Computed values

r2SCAN meta-GGA run on Ba2MgGe2O7 in P-421m finished: directionally averaged hole effective mass (harmonic mean) = 7.865 m₀